Calculated properties

Q: What does vdW-DF-C09 give for La3LuO4Cl4 [I4mm]?
A: The CBM effective mass is 1.05 m_e.

Q: What does SevenNet-0 (machine-learned potential) give for AlB2-type titanium diboride ([0001]–[1-100] shear strain: +3.38%)?
A: The lowest ω_opt(Γ) (< 0 if imaginary) is 339.3 1/cm.